Computed values

[DFT-PBEsol] Bi3Pd4Zr3As (I222): directionally averaged hole effective mass (harmonic mean) = 0.456 m₀, isotropic shear modulus μ (Hill approximation) = 38.12 GPa, VRH Young's modulus = 102.1 GPa, maximum zone-centre phonon frequency ω_max of the modelled cell = 215.8 1/cm, E_mix (ref. Zr3Pd4As4 and Zr3Pd4Bi4, both I-42m) = 28.52 meV atom⁻¹, VRH Poisson's ratio = 0.340
[DFT-r2SCAN] ordered GaP0.8Sb0.2 (R3m) (remark: doubtful: the gap is so narrow that the bands may be inverted): electron effective mass = 0.19 m₀
[PET-OMAD-S (machine-learned potential)] CuAgPt (I4mm): ΔH_f = 0.0 eV/atom
[DFT-PBEsol] Zn3Ca2SrBa6 (Cmm2), (001) in-plane biaxial strain of +3% (remark: without LO-TO splitting): highest Γ-point phonon frequency = 143 1/cm